the reaction BH2N(C(CH3)(NCH3))(CH3)* → BHN(C(CH3)(NCH3))(CH3)* + H* on Ru(10-15) | optB88-vdW//rev-vdW-DF2 (remark: the same calculation in rev-vdW-DF2 missed its lab check) | activation barrier from the adsorbed reactant 0.18 eV | energy of the transition state relative to the gas-phase reactant -3.24 eV
dissociation step *MoO(OH)Br2 → *MoOBr2 + *OH on the (111) facet of Mo | optB88-vdW//rev-vdW-DF2 (remark: the same calculation in rev-vdW-DF2 missed its lab check) | activation barrier from the adsorbed reactant 0.25 eV